Computed values

Compound	Space group	System	Method	Remark	Result
alpha-Al2O3	R-3c	Mg on Al's site next to Mg on Al's site, charge -1, spin 1/2, about C1 symmetry, nucleus: Mg with 6 O at 1.91 to 2.29 Å, part of the defect, 2.29 Å from the atom with the most spin	DD-PBE0 on HSE06 geometries	-	²⁵Mg NQCC 9.26 MHz; integrated spin magnetization in the atom's Voronoi volume 0.004 electrons
rock salt MgO	-	nitrogen incorporated on the oxygen sublattice paired with lithium incorporated on the magnesium sublattice (NO–LiMg), charge 0, spin 1, about C2v symmetry, nucleus: Mg with 5 O at 2.03 to 2.12 Å and 1 N at 2.19 Å, 2.19 Å from the atom with the most spin, mean of 4 alike	HSE06	the sign means little, as η is near 1	²⁵Mg NQCC 1.90 MHz; asymmetry of the EFG tensor 0.95
HfZrO4	Pc	nitrogen incorporated on the oxygen sublattice paired with magnesium incorporated on the hafnium sublattice (NO–MgHf), polar orthorhombic phase, Hf and Zr in alternate (001) planes, charge +2, spin 1/2, on the O site with 2 Hf and 1 Zr at a mean 2.11 Å, about C1 symmetry, nucleus: Mg with 6 O at 1.93 to 2.33 Å and 1 N at 2.30 Å, part of the defect, 2.3 Å from the atom with the most spin	PBEsol on HSE06 geometries	-	²⁵Mg NQCC 11.8 MHz; integrated spin magnetization in the atom's Voronoi volume 0.006 electrons